First-principles data

Formula  Case  Method  Remark  Result
alpha-Al₂O₃  Ru_Al center, charge 0, spin 1/2, about C3 symmetry, nucleus: O with 3 Al at 1.82 to 1.96 Å and 1 Ru at 2.01 Å, 2.01 Å from the atom with the most spin, mean of 3 alike  PBEsol on HSE06 geometries  -  isotropic ¹⁷O HFCC -2.16 MHz; anisotropic ¹⁷O hyperfine coupling constant b (A∥ = a + 2b) -6.02 MHz; quadrupolar coupling constant χ of oxygen-17 -2.97 MHz; net unpaired spin inside the atomic Voronoi polyhedron 0.037 electrons
monoclinic HfO₂  nearest-neighbor Y_Hf–W_Hf pair, charge 0, spin 1/2, about C1 symmetry, nucleus: O with 1 W at 1.92 Å, 1 Hf at 2.10 Å and 1 Y at 2.34 Å, 1.92 Å from the atom with the most spin  DD-PBE0 on HSE06 geometries  -  isotropic ¹⁷O HFCC 0.45 MHz; anisotropic ¹⁷O hyperfine coupling constant b (A∥ = a + 2b) -7.43 MHz; quadrupolar coupling constant χ of oxygen-17 -3.11 MHz; net unpaired spin inside the atomic Voronoi polyhedron 0.044 electrons
monoclinic ZrO₂  nearest-neighbor Ga_Zr–C_O pair, charge +2, spin 1/2, on the O site with 3 Zr at a mean 2.09 Å, about C1 symmetry, nucleus: O with 1 C at 1.34 Å and 2 Zr at 2.18 to 2.22 Å, 1.34 Å from the atom with the most spin  r2SCAN on HSE06 geometries  in a test radical the isotropic part was over 25% off the all-electron value  isotropic ¹⁷O HFCC -15.2 MHz; anisotropic ¹⁷O hyperfine coupling constant b (A∥ = a + 2b) -13.3 MHz